Simulation summary

Task: estimate the r2SCAN+rVV10 result for GaMe3 adsorbed on W(110), with half a layer of O in threefold hollows (2×1) (not dissociated, surface concentration 0.88E14 cm-2) (remark: at best metastable, as a reacted form is lower in r2SCAN+rVV10).
Answer: length of the shortest adsorbate-to-surface Ga-O bond 2.26 Å and largest change in Ga-C bond length on adsorption 0.023 Å

Task: estimate the r2SCAN + harmonic transition-state theory result for N interstitial migration in NiSi (Pnma) (direction of minimum diffusion coefficient: [010]) (remark: not checked against measurements; one hop wasn't confirmed by a DFT saddle, so a barrier may be higher; reaching this path from the most stable site may cost more).
Answer: log₁₀ D (D in m²/s) at 100 °C -21.3, log₁₀ D (D in m²/s) at 400 °C -14.6, log₁₀ D (D in m²/s) at 800 °C -11.4, effective activation energy of diffusivity, −k<sub>B</sub> d(ln D)/d(1/T), at 400 °C 1.12 eV and log10 D<sub>0</sub> (D<sub>0</sub> in m²/s, T = 400 °C) -6.2

Q: What does HSE give for Al on Sn's site in rutile SnO2 (P42/mnm) (charge 0, spin 1/2, about C2v symmetry, nucleus: Sn with 6 O at 2.06 to 2.09 Å, 4.14 Å from the atom with the most spin, mean of 4 alike) (remark: the isotropic part lacks core polarization)?
A: The Fermi contact term of the ¹¹⁹Sn hyperfine interaction is 11.7 MHz and the A<sub>dip</sub>(¹¹⁹Sn) (A∥ = A<sub>iso</sub> + 2A_dip) is -0.39 MHz.

Q: What does HSE give for self-trapped holes (a peroxide at charge +2) in amorphous In-Ga-Zn oxide (In:Ga:Zn = 1:3:2) (on atoms within a few Å of an O site at the top of the valence band, originally bonded to Ga at 1.84 Å, Ga at 1.86 Å, Zn at 1.97 Å) (remark: a learned potential made the glass; not checked against measurements, and a related check on crystals missed; a single hole may be bound too weakly; one site in one model)?
A: The transition level ε(+2/+1) measured down from the CBM is 1.84 eV, the transition level ε(+1/0) measured down from the CBM is 2.23 eV, the transition level ε(+2/+1) measured from the VBM is 1.00 eV and the transition level ε(+1/0) measured from the VBM is 0.61 eV.

Task: estimate the r2SCAN on r2SCAN+rVV10 geometries result for an O atom (in C5H2F6O2; bonded to C, and to Si of the surface; accepting an H bond from O) of reacted hexafluoroacetylacetone (enol) (turned into C6H5F6O2 (with CH3 from the slab, on Si)) on a-SiO<sub>2</sub> (4.1 Si-CH<sub>3</sub>/nm²) (adsorbed at an areal density of 0.69/nm²) (remark: one small patch, and a learned potential made the glass; other products may be lower).
Answer: ground-state q<sub>Bader</sub>(O) -1.40 e, O Bader charge (core-hole state, incl. hole charge) -0.80 e and adsorbate Bader electron gain in the core-hole state (overstates charge transfer) 0.30

Task: estimate the transition-state theory with Eckart tunneling on r2SCAN-D4//ωB97X-D3(BJ) result for the gas-phase reaction Pt(acac)2 + AlH<sub>3</sub> → PtH(acac) + AlH<sub>2</sub>(acac) (acac: acetylacetonate) (remark: not checked against measurements; a far lower saddle may exist; overstated, as the saddle lies below the reactants).
Answer: log10(k<sub>∞</sub>/cm³ molecule⁻¹ s⁻¹) at 100 °C -10.2, log10(k<sub>∞</sub>/cm³ molecule⁻¹ s⁻¹) at 200 °C -10.8, log10(k<sub>∞</sub>/cm³ molecule⁻¹ s⁻¹) at 300 °C -11.2 and log10(k<sub>∞</sub>/cm³ molecule⁻¹ s⁻¹) at 400 °C -11.4

Q: What does r²SCAN give for O interstitial in amorphous In-Ga-O (In:Ga = 3:1) (peroxide-type site, coordination in charge state 0: O_a (Ga 1.96 Å, In 2.20 Å), O_b (Ga 1.88 Å, In 2.56 Å)) (remark: a learned potential made the glass; not checked against measurements, and a related check on crystals missed; one site in one model)?
A: The transition level ε(0/-2) measured from the VBM is 0.72 eV.

Task: estimate the transition-state theory with Eckart tunneling on ωB97M-V//ωB97X-D3(BJ) result for the gas-phase oxidative addition MoCp2 + H2O → MoHCp2(OH) (remark: this method missed its lab check on rates; needs a change of spin, so may be far slower; may be far slower at low pressure).
Answer: base-10 logarithm of the high-pressure-limit probability of reaction per collision on the singlet potential energy surface at 100 °C -13.5, base-10 logarithm of the high-pressure-limit probability of reaction per collision on the singlet potential energy surface at 200 °C -11.8, base-10 logarithm of the high-pressure-limit probability of reaction per collision on the singlet potential energy surface at 300 °C -10.6 and base-10 logarithm of the high-pressure-limit probability of reaction per collision on the singlet potential energy surface at 400 °C -9.7

Task: estimate the transition-state theory on r2SCAN+rVV10 result for the reaction O-H* + HfI4 → O-HfI3* + HI at a full inhibitor layer of aniline (bound by aniline + OH* → C6H6N* + H2O; 4.2 per nm²) on amorphous HfO<sub>2</sub> film surface with an areal OH density of 6.7/nm² (1.19 nm² periodic slab, gas held at 10 Pa) (remark: not checked against measurements; a higher saddle may lie on the way; one patch of a glass that a learned potential made; with estimated vibrations).
Answer: base-10 logarithm of the Arrhenius A factor for reaction from the adsorbed precursor state in s⁻¹ at 250 °C 12.0 and decadic logarithm of the rate coefficient in s⁻¹ for reaction out of the adsorbed state at 250 °C -13.0

Q: What does HSE06 ΔSCF on r2SCAN geometries give for a Zn atom (neighbours O at 1.95, 2.05 and 2.15 Å; H at 1.56 Å; nearest metal Ga at 3.05 Å; 1.56 Å from the defect) at an O vacancy holding two H (charge 0; as two H on metals; the missing O was bonded to 2 Ga and 2 Zn; nearest metals Ga at 1.9 Å, Zn at 2.3 Å, Zn at 2.7 Å, Zn at 3.0 Å and Ga at 3.0 Å) in amorphous gallium zinc oxide with an atomic Ga:Zn ratio of 1:1 (remark: not checked against measurements; a learned potential made the glass)?
A: The Zn 2p BE shift vs. mean Zn BE of the defect-free film is -0.19 eV.

Task: estimate the HSE06 on r2SCAN geometries result for a Zn atom (bonded to 4 O; 3.89 Å from the defect) at an O vacancy holding one H (charge -1; as H on metal; the missing O was bonded to 1 Ga and 2 Zn; nearest metals Zn at 1.6 Å, Ga at 1.7 Å, Zn at 2.1 Å, Zn at 2.8 Å and Zn at 3.7 Å) in amorphous InGaZnO4 of low density (5.24 g/cm³) (remark: such values missed their lab check; a learned potential made the glass; it may ionize in a larger cell; metals trap two of the electrons, and in HSE06 such forms are almost never as stable as charge +1; the sign means little, as η is near 1).
Answer: ⁶⁷Zn quadrupole coupling constant (C_Q) 12.2 MHz

Task: estimate the HSE06 on r2SCAN geometries result for interstitial H (charge 0; as H on metal; nearest metals Zn at 1.7 Å, Zn at 1.8 Å, Zn at 3.0 Å, In at 3.6 Å and In at 3.7 Å) in amorphous 3:1:2 indium-gallium-zinc oxide (remark: not checked against measurements; a learned potential made the glass; the structure isn't a minimum in HSE06; this form is never the stable one in HSE06).
Answer: standard deviation σ of the entire In, Ga and H hyperfine pattern in ESR 14.2 mT, standard deviation of the complete electron paramagnetic resonance line shape from hyperfine coupling to all indium, gallium and hydrogen nuclei but the single largest contributor 11.8 mT and PR_spin (fraction of cell, ≈170 atoms) 0.048

Q: What does binary-encounter-Bethe (BEB) theory on Hartree-Fock orbitals with an ωB97M-V threshold give for gaseous Y(SH) (name: (sulfanyl)yttrium) (remark: not checked against measurements; Hartree-Fock's electronic state may differ from DFT's)?
A: The electron-impact total ionization cross section (TICS) at 50 eV is 10.7 Å², the electron-impact total ionization cross section (TICS) at 70 eV is 10.2 Å², the electron-impact total ionization cross section (TICS) at 100 eV is 9.21 Å², the electron-impact total ionization cross section (TICS) at 200 eV is 6.65 Å², the electron-impact total ionization cross section (TICS) at 500 eV is 3.66 Å² and the electron-impact total ionization cross section (TICS) at 1000 eV is 2.16 Å².

Q: What does RPBE give for a coherent epitaxial Cu film on Ni(111) (remark: the same calculation in r2SCAN+rVV10 missed its lab check on wetting)?
A: The per-atom energy of added monolayer 2 with the unstrained bulk metal as zero is 0.00 eV, the per-atom energy of added monolayer 3 with the unstrained bulk metal as zero is 0.02 eV and the E<sub>buried</sub> − E<sub>overlayer</sub> per film atom, for the first monolayer under the top substrate layer is 0.22 eV.

Task: estimate the r2SCAN on r2SCAN+rVV10 geometries result for an F atom (in F5Mo; bonded to Mo, and to Al of the surface; one of 3 alike) of the adsorbed product of the step MoF6 → MoF5* + F* on bare α-Al2O3(0001) (coverage 0.73 per nm²) (remark: the product may have lower forms).
Answer: ground-state q<sub>Bader</sub>(F) -0.77 e and initial-state F 1s CLS range over like atoms (max − min) 0.47 eV

Task: estimate the r2SCAN+rVV10 result for the band of the antisymmetric C-H stretch of CH3 bonded to O (the higher in wavenumber of 2 such; 2 modes per cell) at the reacting site after the step Si-H* + Si(nPr)(OMe)3 → Si-Si(nPr)(OMe)2* + MeOH on H-terminated Si(100)-(2×1) (one H per dimer atom) (cell covering 1.2 square nanometres) (remark: the product may have lower forms).
Answer: lowest harmonic normal-mode frequency within the band 3090 1/cm and harmonic vibrational frequency of the band's highest mode 3094 1/cm